DFT results

Within vdW-DF3-opt2, the (010) N2 O1 Ta1 Y1 surface (Pmc21) (film thickness 6.1 Å) (remark: doubtful: it includes the strain energy of another functional's geometry) is found to have a surface energy γ of 0.92 J m⁻². the (110) Al5 Cu1 Mn4 surface (P4/mmm) (film thickness 5.8 Å) was studied in MACE-MPA-0 (machine-learned potential), where its surface energy γ equals 1.67 J m⁻². the (110) Mg1 Ni2 Zr1 surface (Fm-3m) (film thickness 6.6 Å) was studied in EAM (force field), where its surface energy γ equals 1.39 J m⁻². Within HSE, the (100) Mo2 V7 surface (C2/m) (film thickness 9.0 Å) (remark: doubtful: it includes the strain energy of another functional's geometry) is found to have a surface energy γ of 3.00 J m⁻². Within vdW-DF2, the (10-10) Au1 Ga3 Ge2 La3 surface (P-62m) (film thickness 18.9 Å) (remark: doubtful: it includes the strain energy of another functional's geometry) is found to have a surface energy γ of 0.61 J m⁻². Within PBEsol+D3(BJ), the (110) As1 La2 Sb1 surface (P4/mmm) (film thickness 18.9 Å) (remark: doubtful: it includes the strain energy of another functional's geometry) is found to have a surface energy γ of 0.89 J m⁻². the (110) S1 Ti3 surface (Cmcm) (film thickness 9.4 Å) was studied in GGA-PBEsol, where its surface energy γ equals 2.31 J m⁻². Within HSE, the (010) Ge3 Pt6 Si1 surface (Amm2) (film thickness 3.5 Å) (remark: doubtful: it includes the strain energy of another functional's geometry) is found to have a surface energy γ of 0.83 J m⁻². The (101) surface of Ti2V2Mn (I4/mmm) (11.8 Å film) was studied in GGA-PBEsol, where its surface energy γ equals 2.64 J m⁻². Within PET-MAD-S 1.6 (machine-learned potential), the (11-20) F6 Li2 Te1 surface (P-31m) (film thickness 10.1 Å) is found to have a surface energy γ of 0.26 J m⁻². Within GGA-PBEsol, the (100) Bi2 Br7 Rb1 surface (P-1) (film thickness 14.7 Å) is found to have a surface energy γ of 0.18 J m⁻². the (010) Mo1 Ni1 P1 surface (Pnma) (film thickness 10.9 Å) was studied in vdW-DF2 (remark: doubtful: it includes the strain energy of another functional's geometry), where its surface energy γ equals 1.42 J m⁻². Within HSE, the (11-20) O6 Pt1 Sr1 Te1 surface (P312) (film thickness 10.5 Å) is found to have a surface energy γ of 1.56 J m⁻². Within TM, the (100) surface of perovskite LuGaO3 (Pnma) (11.0 Å film) (remark: doubtful: it includes the strain energy of another functional's geometry) is found to have a surface energy γ of 1.58 J m⁻². Within HSE, the (101) Rh3 Si1 surface (I4/mcm) (film thickness 10.8 Å) (remark: doubtful: it includes the strain energy of another functional's geometry) is found to have a surface energy γ of 2.11 J m⁻². Within EAM (force field), the (100) Co1 Ni2 Pt1 surface (I4/mmm) (film thickness 9.0 Å) is found to have a surface energy γ of 2.35 J m⁻².